Computed values

orthorhombic HfRh₂ [No. 62] was studied in r2SCAN, where its bulk resistivity times mean free path along the axis where the product is largest equals 28.1 ×10⁻¹⁶ Ω m².

Within r2SCAN, CrPd2Pt [P4/mmm] is found to have a bulk resistivity times mean free path along the axis where the product is largest of 7.77 ×10⁻¹⁶ Ω m².

tetragonal HfZrRu [No. 107] was studied in r2SCAN, where its bulk resistivity times mean free path along the axis where the product is largest equals 21.0 ×10⁻¹⁶ Ω m².

Th4Si3S [I4/mmm] was studied in r2SCAN, where its bulk resistivity times mean free path along the axis where the product is largest equals 31.2 ×10⁻¹⁶ Ω m².

orthorhombic SrAcGa₃ [No. 63] was studied in r2SCAN, where its bulk resistivity times mean free path along the axis where the product is largest equals 176 ×10⁻¹⁶ Ω m².

YPuAs2 [R-3m] was studied in r2SCAN, where its bulk resistivity times mean free path along the axis where the product is largest equals 121 ×10⁻¹⁶ Ω m².

La2Pd3Ge3 [Pmmn] was studied in r2SCAN, where its bulk resistivity times mean free path along the axis where the product is largest equals 30.8 ×10⁻¹⁶ Ω m².

Within r2SCAN, CaY2Zn4Si4 [Immm] is found to have a bulk resistivity times mean free path along the axis where the product is largest of 32.3 ×10⁻¹⁶ Ω m².

tetragonal Y₂Pt₄InSn₃ [No. 115] was studied in r2SCAN, where its bulk resistivity times mean free path along the axis where the product is largest equals 20.6 ×10⁻¹⁶ Ω m².

hexagonal TiAgZn₄ [No. 191] was studied in r2SCAN, where its bulk resistivity times mean free path along the axis where the product is largest equals 13.8 ×10⁻¹⁶ Ω m² and its current spin polarisation P equals -12 %.

monoclinic La₆Sb₃Te₂Se [No. 12] was studied in r2SCAN+rVV10, where its bulk resistivity times mean free path along the axis where the product is largest equals 28.7 ×10⁻¹⁶ Ω m².

orthorhombic Sc₂Pt₂Ga [No. 71] was studied in r2SCAN, where its bulk resistivity times mean free path along the axis where the product is largest equals 39.7 ×10⁻¹⁶ Ω m².

monoclinic Ca₆Mg₃In [No. 11] was studied in r2SCAN, where its bulk resistivity times mean free path along the axis where the product is largest equals 37.9 ×10⁻¹⁶ Ω m².

tetragonal YNi₁₂ [No. 139] was studied in r2SCAN, where its bulk resistivity times mean free path along the axis where the product is largest equals 11.3 ×10⁻¹⁶ Ω m² and its current spin polarisation P equals 58 %.

Within r2SCAN+U, Sr3La2Co4FeO15 [P1] is found to have a bulk resistivity times mean free path along the axis where the product is largest of 134 ×10⁻¹⁶ Ω m² and a current spin polarisation P of 100 %.

orthorhombic Sc₂Cu₂Si₃ [No. 63] was studied in r2SCAN, where its bulk resistivity times mean free path along the axis where the product is largest equals 52.8 ×10⁻¹⁶ Ω m².